harmonic transition-state theory on optB88-vdW//rev-vdW-DF2 predicts that the reaction Rh(MeCp)(chd)* → Rh(cyclo[C(CH2)CHCHCHCH])(chd)* + H* on Rh(111) precovered with 1.3 (MeCp) per nm² (1.57 nm² cell, chd: 1,3-cyclohexadiene) (remark: the same calculation in rev-vdW-DF2 missed its lab check on clean surfaces' barriers; may be too fast, as any rise to the separated fragments isn't counted) has a log10(k1/s⁻¹), forward step, T = 200 °C of 8.2, a log10(k1/s⁻¹), forward step, T = 300 °C of 9.0 and a log10(k1/s⁻¹), forward step, T = 400 °C of 9.6. harmonic transition-state theory on optB88-vdW//rev-vdW-DF2 gives the reaction Ru(hfac)2(CO)2* → Ru(CF3C(O)CC(CF3)O)(hfac)(CO)2* + H* on Ru(0001) precovered with 5.0 O per nm² (1.59 nm² cell, hfac: hexafluoroacetylacetonate) (remark: the same calculation in rev-vdW-DF2 missed its lab check on clean surfaces' barriers; the barrier may be too high, as the path starts above the reactants' lowest state; may be too fast, as any rise to the separated fragments isn't counted) a log10(k1/s⁻¹), forward step, T = 200 °C of -1.1, a log10(k1/s⁻¹), forward step, T = 300 °C of 1.3 and a log10(k1/s⁻¹), forward step, T = 400 °C of 2.9. harmonic transition-state theory on rev-vdW-DF2 gives the reaction Mo(CH2CHCH2)Cp(CO)2* + O* → Mo(CH2CHCH)Cp(CO)2* + OH* on Mo(110) precovered with 4.6 O per nm² (slab cell with a surface area of 1.75 nm²) (remark: this method missed its lab check on clean surfaces' barriers; may be too fast, as any rise to the separated fragments isn't counted) a log10 k_fwd (s⁻¹ per site, unit coverages) at 200 °C of -2.4, a log10 k_fwd (s⁻¹ per site, unit coverages) at 300 °C of 0.3 and a log10 k_fwd (s⁻¹ per site, unit coverages) at 400 °C of 2.2. harmonic transition-state theory on optB88-vdW//rev-vdW-DF2 gives the elementary step HCOOH(ad) → HCOO(ad) + H(ad) on acac-modified Ir(211) (ligand density 1.6 nm⁻²) (1.82 nm² cell, acac: acetylacetonate) (remark: the same calculation in rev-vdW-DF2 missed its lab check on clean surfaces' barriers; the layer rearranges into a lower form than its reference; the layer has a lower arrangement that the search missed; counts from the reactant's rearranged layer; the top may be too high, as its layer is in a higher form than the reactant's; the search may have missed a lower arrangement of the layer) a log10(k1/s⁻¹), forward step, T = 200 °C of 11.3, a log10(k1/s⁻¹), forward step, T = 300 °C of 11.6, a log10(k1/s⁻¹), forward step, T = 400 °C of 11.8 and a log10 of the reverse rate coefficient in s⁻¹ per surface site at 300 °C, for unit coverages of the reacting species of 0.6.